Ga₆La₃SiGe₅ (No. 146) was studied in PET-OMat-S (machine-learned potential), where its transverse speed of sound in a polycrystal equals 2.400 km/s and its elastic Debye temperature equals 278.8 K.